Simulation summary

According to DFT (PBE), a neutral Ti antisite on the vanadium site in TiVCo2Si2 [Pmn2_1] (simulation box of 24 atoms) has a N(E) within ~0.4 eV of EF of 0.785 states/eV per atom.

At the DFT (LDA) level, a neutral vacant Ru site in TiRu2Al [P4/mmm] (simulation box of 32 atoms) (remark: doubtful) shows a N(E) within ~0.4 eV of EF of 0.535 states/eV per atom.

At the TPSS level, substitutional Hf on the Ti site (site 3 of 3) in Ti5NbRu6 [I4/mmm] (doped with 10% hafnium) shows a N(E) within ~0.4 eV of EF of 0.530 states/eV per atom.

At the DFT (PBE) level, a neutral vacant Lu site in LuNi4Sn [F-43m] (simulation box of 24 atoms) shows a N(E) within ~0.4 eV of EF of 0.905 states/eV per atom.

According to RPBE, Pd2Au3Cu2Si3 [P2/m] has a N(E) within ~0.4 eV of EF of 0.349 states/eV per atom.

At the DFT (PBEsol) level, CdSnTe3 [R3m] shows a N(E) within ~0.4 eV of EF of 0.580 states/eV per atom.

At the optB86b-vdW level, a neutral vacant Ni site in CoNiSi4 [P4/mmm] (simulation box of 24 atoms) shows a N(E) within ~0.4 eV of EF of 0.240 states/eV per atom.

As measured, Ru (P63/mmc) has a shear modulus of 172.6 GPa. As measured, Ru (hcp, P63/mmc) has a Young's modulus of 431.49 GPa. According to DFT (PBE), face-centered cubic Ru has a N(E) within ~0.4 eV of EF of 1.127 states/eV per atom, an isotropic shear modulus μ (Hill approximation) of 183.8 GPa, a Young's modulus (Voigt–Reuss–Hill average) of 459.8 GPa, a C11 of 467.0 GPa, a C12 of 228.2 GPa and a C44 of 245.3 GPa.